Crystal  Space group  Case  Theory  Remark  Result
reaction of water with Si(SiH3)3-Br (a cluster model for silicon previously etched with a halogen) that breaks the Si-Br bond in aqueous solution  -  no further explicit solvent waters, etchant at 1 M, direct pathway, no adduct  LC-ωPBE-D3(BJ)/SMD//B3LYP-D4  this method missed its lab check; rough, as its top isn't a saddle  Gibbs energy barrier at 25 °C (largest rise from the reactants or any minimum reached first) 112.7 kJ/mol; log10 of the Eyring rate per bond in s⁻¹ (25 °C, in pure water) -7.0
non-crystalline In-Zn oxide of metal composition In:Zn = 2:1  -  In atom (neighbours O at 2.15, 2.19, 2.20 and 2.20 Å; H at 1.74 Å; nearest metal Zn at 3.08 Å; 1.74 Å from the defect) at an O vacancy with one H 3.7 Å away (charge -1; as H on metal; the missing O was bonded to 1 In and 2 Zn; the metals nearest to the vacant site are Zn at 1.7 Å, In at 1.8 Å, Zn at 1.8 Å, Zn at 3.0 Å and In at 3.4 Å)  LAK on r2SCAN geometries  such values missed their lab check, which had only other elements; a learned potential made the glass; it may ionize in a larger cell; metals trap two of the electrons, and in HSE06 such forms are almost never as stable as charge +1  quadrupole coupling C_Q of ¹¹⁵In -296 MHz; field-gradient asymmetry η 0.37
gaseous GeCl3(hfac)  -  name: trichloro(hexafluoroacetylacetonato)germane  binary-encounter-Bethe (BEB) theory on Hartree-Fock orbitals with an ωB97M-V threshold  not checked against measurements  electron energy at the peak of the ionization cross section 96 eV
monoclinic IGZO  P2/m, monoclinic  oxygen-oxygen pair (O_i–O_i), no cation disorder, net spin moment 0 μB in charge state +2 and 1 μB in charge state +1, charge state +2 being a metastable configuration  r2SCAN  a lower electronic state was found; one charge is never the lowest (negative U); the pair isn't bound at some charges; one charge would lose its carrier to a band  mass-weighted displacement ΔQ between the charge states (+2/+1) 0.97 amu^½ Å; largest displacement of an atom between the charge states (+2/+1) 0.08 Å
W2C  P-31m  Cd migration by the vacancy mechanism, on W's site, paired with a vacancy of W  r2SCAN  this method missed its lab check  activation energy of diffusion at a fixed vacancy concentration 2.89 eV
Zn-doped AlAs (F-43m, 6.8×10²⁰ cm⁻³, 3.12% of Al sites substituted)  -  periodically doped with neutral impurities, r2SCAN cell parameters from before doping, excluding SOC  LAK on r2SCAN geometries  the same calculation in HSE06 missed its lab check  calculated change in the band gap (undoped host with as many holes in jellium) 0.021 eV; optical effective mass (undoped host with as many holes in jellium) 0.571 m_e; unscreened plasma energy (undoped host with as many holes in jellium) 1.28 eV
electron attachment to an isolated TiCl3(OAc) molecule with dissociation into neutral TiCl3 and the OAc⁻ anion  -  -  CCSD(T)//ωB97X-D3(BJ)  not checked against measurements; some of this molecule's thresholds have a large triples correction  thermochemical threshold energy at 0 K 1.08 eV
protolytic elimination of HF from NbF5 + CH3CH2OH to form Nb(CH3CH2O)F4 in the gas phase  -  -  transition-state theory with Eckart tunneling on CCSD(T)//ωB97X-D3(BJ)  the same calculation in ωB97M-V missed its lab check on rates; overstated, as the saddle lies below the reactants; its basis overbinds saddles with such heavy atoms, so the barrier is probably too low  log10 of the rate constant in cm³ molecule⁻¹ s⁻¹ (100 °C, high-pressure limit) -13.1; log10 of the rate constant in cm³ molecule⁻¹ s⁻¹ (200 °C, high-pressure limit) -13.4; log10 of the rate constant in cm³ molecule⁻¹ s⁻¹ (300 °C, high-pressure limit) -13.6; log10 of the rate constant in cm³ molecule⁻¹ s⁻¹ (400 °C, high-pressure limit) -13.7
anatase titania  I4_1/amd, tetragonal  magnesium atom occupying a titanium lattice site, overall spin moment 1 μB when the defect charge is +1, 0 μB when it is 0  DD-r2SCAN  the same atoms are lower as another defect; such values missed their lab check  vertical emission energy if radiative (electron capture at charge +1) 1.38 eV
added carbon atom in amorphous Ta75Si25  -  single cell, most stable site, Ta neighbors at 2.11, 2.12, 2.19, 2.21, 2.29, 2.31 Å, ZPE not included  PBEsol on rescaled r2SCAN geometries  not checked against measurements; a learned potential made the glass  solution energy at the most stable site (per atom, from diamond) -1.48 eV
otherwise H-passivated Si(001)-(2×1) surface  -  band of the antisymmetric As-H stretch of AsH2 bonded to Ge (one mode per cell) at the reacting site after the step AsH3(g) → AsH2* + H* (at the two atoms of one dimer (bare Ge and bare Ge)), supercell cross-section 2.4 nm²  r2SCAN+rVV10  not checked against measurements; the product may have lower forms  infrared intensity (per cell, field normal to the surface) 5.0 km/mol
a shorted capacitor of polar (Pca21) Hf0.5Zr0.5O2 (111) between Ru(0001) electrodes  -  6 cation planes thick, ordered alloy, hcp Ru strained to fit the film, abrupt single-domain model, polarization counted from cubic fluorite, with Mo in place of the metal of the electrode's first plane at its top interface, polarized away from the top interface, at the interface that the polarization points toward  r2SCAN+rVV10  not checked against measurements  areal density of contacts from the film's O to the electrode's Ru 6.6 per nm²; shortest length of contacts from the film's O to the electrode's Ru 2.04 Å; mean length of contacts from the film's O to the electrode's Ru 2.09 Å; areal density of contacts from the film's Zr to the electrode's Ru 17.7 per nm²; shortest length of contacts from the film's Zr to the electrode's Ru 2.93 Å; mean length of contacts from the film's Zr to the electrode's Ru 3.37 Å
β-Si3N4(10-10) with 4.5 NH2 and 4.5 NH per nm²  -  etch step (*N)3Si(OH) + H2O(g) → (*N)2Si(OH)2 + *NH (H2O breaking the Si-N back bond, with a neighbouring group of the surface as the proton's relay), 1.32 nm² cell  r2SCAN+rVV10  not checked against measurements  adsorption energy before reaction (negative if bound) -0.62 eV; reaction energy (from the separated reactants to the product) -0.30 eV; reaction energy (from the separated reactants to the product, at the best site found) -0.42 eV
reaction Ru(dmpd)2* → Ru(CH3C(CH2)CHC(CH2)CH2)(dmpd)* + H* on Ru(10-15) precovered with 11.8 H per nm²  -  1.69 nm² cell, dmpd: 2,4-dimethylpentadienyl  harmonic transition-state theory on optB88-vdW//rev-vdW-DF2  the same calculation in rev-vdW-DF2 missed its lab check on clean surfaces' barriers; an adsorbed state may be short-lived; may be too fast, as any rise to the separated fragments isn't counted  log10 of the forward rate constant in s⁻¹ (200 °C) 5.1; log10 of the forward rate constant in s⁻¹ (300 °C) 6.4; log10 of the forward rate constant in s⁻¹ (400 °C) 7.4
Zr(NEtMe)4 adsorbed on bare GaAs(110)  -  adsorbed as the whole molecule, 0.55 per square nanometre  HSE06-D3//r2SCAN+rVV10  the same calculation in r2SCAN+rVV10 missed its lab check  adsorption energy (negative if bound) -2.39 eV
WF6 adsorbed on fluorinated wurtzite ZnO(0001), with 5.6 bridging F per nm²  -  coverage 0.92 per nm², intact  r2SCAN+rVV10  the slab has an unscreened polarization field; at best metastable, as a reacted form is lower in r2SCAN+rVV10; a bond of the surface opens  shortest bond from adsorbate F to surface Zn 2.08 Å; shortest bond from adsorbate W to surface F 1.97 Å; largest change in W-F bond length on adsorption 0.172 Å
cubic indium(III) phosphide  F-43m, cubic  F interstitial at the In-core 90° Shockley partial dislocation, Burgers vector 1/6⟨112⟩, line along ⟨110⟩, glide plane (111), core structure: glide set, with the double-period reconstruction, one defect per 16.7 Å of line  r2SCAN  this method missed its lab check in Si; includes the potential of a charged line, which depends on the cell  binding energy to the dislocation (positive if they attract, Fermi level 0.54 eV above the valence band) 1.49 eV; binding energy to the dislocation (positive if they attract, Fermi level 1.03 eV above the valence band) 0.51 eV
reaction CoCp(CO)2* → CoCp(CO)* + CO* on Co/Si-terminated CoSi(100) precovered with 15.4 H per nm²  -  cell cross-section 1.56 nm^2  rev-vdW-DF2  the barrier may be too high, as the path starts above the reactants' lowest state  Co-C distance in the transition state (breaking bond) 2.46 Å; magnitude of the transition state's imaginary frequency (rigid slab) 44 cm-1; net Bader charge on the adsorbate in the transition state -0.47 e; zero-point correction to the forward barrier -0.07 eV
missing O atom with 2 F atoms added, near the boundary of amorphous HfO2 on amorphous SiO2  -  z = 5.5 Å into amorphous SiO2, with z = 0 at interface 1  r2SCAN  one site in one model; shallow levels aren't counted  stable charge across the gap of amorphous HfO2 0.00 e
amorphous 2:3:1 indium-gallium-zinc oxide  -  Zn atom (with a share of the trapped electrons; neighbours O at 2.04, 2.05 and 2.29 Å; nearest metal Ga at 2.54 Å; 1.56 Å from the defect) at an O vacancy with one H 2.5 Å away (charge -1; as H on metal; the missing O was bonded to 2 Ga and 1 Zn; the metals nearest to the vacant site are Ga at 1.4 Å, Zn at 1.6 Å, Ga at 2.9 Å, Ga at 3.4 Å and Zn at 3.4 Å)  HSE06 ΔSCF on r2SCAN geometries  not checked against measurements; a learned potential made the glass; metals trap two of the electrons, and in HSE06 such forms are almost never as stable as charge +1; without the cell's charged background, about 0.2 eV higher per unit of positive charge  core-level Zn 2p binding-energy shift (relative to its element's mean in the defect-free film) 0.05 eV
pristine Cu(100)  -  Cl atom (in ClH2Si; bonded to Si) of the adsorbed product of the step SiH2Cl2 → SiH2Cl* + Cl*, areal coverage of 0.99 per square nanometer  RPBE ΔSCF on r2SCAN+rVV10 geometries  not checked against measurements; the product may have lower forms  core-level Cl 2p3/2 binding-energy shift (relative to Cl bonded to Si in gaseous SiH2Cl2, after adding the adsorbate-free surface's work function) -2.98 eV
surface reaction N2O_ads → NO_ads + N_ads on Ir(111) with 2.9 × 10¹⁴ cm⁻² of preadsorbed PF3  -  cell cross-section 1.03 nm^2  harmonic transition-state theory on optB88-vdW//rev-vdW-DF2  the same calculation in rev-vdW-DF2 missed its lab check on clean surfaces' barriers; the barrier may be too high, as the path starts above the reactants' lowest state; the saddle has no imaginary mode on a rigid slab; an earlier saddle may be higher  log10 of the forward rate constant in s⁻¹ (200 °C) 7.6; log10 of the forward rate constant in s⁻¹ (300 °C) 8.5; log10 of the forward rate constant in s⁻¹ (400 °C) 9.2; log10 of the backward rate constant in s⁻¹ (300 °C, per site at unit coverages) -0.6; log10 of the reaction probability per collision from the gas (300 °C, if the layer doesn't block it) -1.7
a Si dangling bond (backed by one Ge, one O and one Si) with Sb in place of the Si near the interface of HfO2/SiO2 on Si0.5Ge0.5(001) strained to Si  -  0.6 Å into the Si0.5Ge0.5 from interface 1, the upper (001) face of Si0.5Ge0.5 against SiO2  HSE06  one site in one model  net spin moment (charge state 0) 0.00 μB; length of the Sb atom's shortest bond, to O (charge state 0) 2.018 Å; intrinsic atomic orbital (IAO) charge of the Sb atom (charge state 0) 0.62 e
bare Ta(110)  -  ordered monolayer of the carboxylic acid C3H6O2 (R-COOH → RCOO* + ½ H2, R = ethyl), 3.72 molecules per nm², 2 per cell  BEEF-vdW on rev-vdW-DF2 geometries  this kind of calculation missed its lab check; such changes were mostly too negative; a carboxylate has bent over, and binds through its carbon too  change in work function on coating -1.27 eV